{"formula": "fifth transition state in the aqueous cleavage of the Si-N bond of Si(NHSiH3)(NH2)2-NHSiH3 (a cluster model of silicon nitride) by water (helped by H3PO4)", "case": "3 further explicit waters, etchant at 1 mol/L, associative path; at this point: H transfer", "xc": "B3LYP-D4/C-PCM", "Si-N distance (bond to the leaving group) [Å]": 1.963, "magnitude of the imaginary frequency [cm-1]": 960}
{"formula": "fluorinated (-111)-oriented surface of monoclinic-phase HfO2 with fluorine at 18.3 atoms per square nanometre", "case": "one impact of a neutral 35 eV Ar atom, incident along the normal, aimed at a point 0.1 Å from the highest Hf atom, on a line that passes 0.54 Å from F 1.8 Å above the top and 0.10 Å from Hf at the top, slab at 0 K, depths below the host's highest atom, negative above it", "xc": "r²SCAN molecular dynamics", "remark": "one trajectory, not a mean", "depth of the projectile (at 36 fs) [Å]": -1.86, "depth of the projectile (at 49.5 fs) [Å]": -1.67, "depth of the projectile (at 78.9 fs) [Å]": -2.30, "depth of the projectile (at 106.6 fs) [Å]": -3.11, "depth of the projectile (at 146.3 fs) [Å]": -4.40, "depth of the projectile (at 172.2 fs) [Å]": -5.24}
{"formula": "the reaction CH2C(O)CHC(CH)O* → CH2C(O)CHC(C)O* + H* on Mo(321)", "xc": "RPBE//rev-vdW-DF2", "activation barrier from the adsorbed reactant [eV]": 0.32}
{"formula": "α-quartz SiO2(0001) with 9.7 geminal silanols per nm²", "case": "ordered monolayer of the aminosilane C16H34F3NSi (O-H* + R-SiMe2(NMe2) → O-SiMe2R* + HNMe2, R = 12,12,12-trifluorododecyl), 2.44 molecules per nm², 2 per cell", "xc": "r²SCAN+rVV10 on rev-vdW-DF2 geometries", "remark": "not checked against measurements", "reaction energy per molecule (from the uncoated surface and the gas, negative if favourable) [eV]": -1.33}